Cr3AgO8 (P-1) / mBEEF / largest spin moment on one atom 2.796 μB
SnAg4 (I4/m), (101) surface plane, d_slab = 3.5 Å / r2SCAN meta-GGA / work function 4.29 eV
Zn8Ca3Sr (Cm), neutral N at an interstitial site (N_i), 36-atom supercell / r²SCAN+SOC / density of states within about 0.4 eV of the Fermi level 0.458 states/eV per atom
Sb3AsSe6 (P2_1/m), 2D form, 2-layer / r²SCAN+D3(BJ) / electron affinity 4.51 eV
Ag4BaAs2 (P4_2/mnm), As-site S (S_As), 1 out of 8 / MGGAC / density of states within about 0.4 eV of the Fermi level 0.171 states/eV per atom
Sn3In8Sr3 (C2/m), neutral vacant Sn site (Va_Sn) (10-fold site), 28-atom supercell / r2SCAN meta-GGA / density of states within about 0.4 eV of the Fermi level 0.374 states/eV per atom
CdHg3Zn4S8 (P3m1), Al substituting for Zn (site 2 of 4), 1 in 12 / r2SCAN meta-GGA / lattice constant a 3.985 Å / lattice constant c 26.54 Å / mean distance from the doped site to its 4 nearest neighbours 2.316 Å / change in volume per atom 1.128 %
Ru6NbTi (P4/mmm), neutral Ru antisite on the Nb site (Ru_Nb), supercell size: 32 atoms, reference: pure elements / HSE06 hybrid DFT (remark: doubtful: it includes the strain energy of another functional's geometry) / formation energy 1.30 eV